Computed values

rocksalt SrO by r2SCAN0 → calculated band-gap energy 5.8 eV; vs observed: band gap 5.8 eV
LaSc2S4 [Cmcm] by r²SCAN → net magnetic moment μ 0.0 μB per atom
In₃Pd₂Mg [P-4m2, no. 115], spin-orbit: if heavy by linear response in r2SCAN → electron-phonon coupling constant 0.34
Sc4PdZn3 [P4/mmm], (110) surface by r²SCAN → E_surf 1.4 J m-2
FeMn₃ [Pmmm, no. 47], (013) slab by r2SCAN+rVV10 → E_surf 2.2 J m-2
scheelite HfGeO₄, temperature: 300 by HSE → HSE06 BTE lattice thermal conductivity κ_L in the best-conducting direction at 300 K 13.75 W m-1 K-1, average lattice thermal conductivity without isotope scattering at 300 K from the Boltzmann transport equation using HSE06 12.48 W m-1 K-1, four-phonon scattering rate normalized to the total rate for heat-carrying phonons at 300 K (BTE at the HSE06 level) 2.1 %, Λ at κ_cum/κ_L = 0.5 (HSE06 phonon BTE, 300 K) 55.3 nm, 300 K lattice thermal conductivity (LTC) along a from the Peierls–Boltzmann equation using HSE06 13.75 W m-1 K-1, κ_lat along the b axis at 300 K from the phonon Boltzmann equation in HSE06 13.75 W m-1 K-1
Ga₃CuP₂Se₂ [P-4m2, no. 115] by r2SCAN, without spin-orbit coupling, over all directions → m_e* 0.14 m₀
GaSc₃N [Pm-3m, no. 221] by isotropic Eliashberg theory in r2SCAN → superconducting critical temperature T_c from the isotropic Eliashberg equations 0.0 K
ZnCd₂MgTe₄ [I-4, no. 82] by r2SCAN+rVV10, quasi-harmonic to first order → average linear thermal expansion coefficient from 300 to 1000 K calculated with r2SCAN 6.2 ppm/K, r2SCAN thermal pressure coefficient at 300 K 0.75 MPa/K, mode-averaged Grüneisen parameter at 300 K calculated with the r²SCAN functional 0.62, mean linear thermal expansion coefficient at 300 K from r2SCAN 5.8 ppm/K, linear thermal expansion coefficient along the a axis at 300 K (r2SCAN) 5.6 ppm/K, α_b (300 K, r2SCAN) 5.6 ppm/K
CuTaO3 [C2/m] by Boltzmann equation in the hybrid HSE06 → coherence fraction κ_C/κ_L at 300 K (HSE06, BTE) 6.93 %, anisotropy factor κ_lat(max)/κ_lat(min) at T = 300 K from the BTE with the HSE06 hybrid functional 2.74, phonon thermal conductivity κ_ph in the direction where it is lowest, from the Boltzmann equation with HSE06 at 300 K 2.54 W m-1 K-1, average phonon linewidth-to-frequency ratio at 300 K from the Boltzmann transport equation with HSE06 2.32 %, HSE06 lattice thermal conductivity κ_lat at 300 K, averaged over x, y and z 4.4 W m-1 K-1
FeSn4 [P4/mmm] by r2SCAN, from the optical spectrum → intraband plasma frequency 4.38 eV
BeZn₃Se₄ [I-42m, no. 121] by r2SCAN+rVV10 → net magnetic moment μ 0.0 μB per atom
Li4BiInO6 [C2] by r²SCAN → optical dielectric constant calculated with r2SCAN 3.85
FeMnSi₂ [P2₁, no. 4] by r2SCAN, Reuss's bound at 300 K → bulk modulus in the Reuss approximation at T = 300 K from the r2SCAN meta-GGA 172.6 GPa
Ir₄ZrMg₃ [P4/mmm, no. 123] by r²SCAN → bulk modulus K 173 GPa
InTi₂ [P6₃/mmc, no. 194], spin-unpolarized by r²SCAN → enthalpy of formation -0.2 eV per atom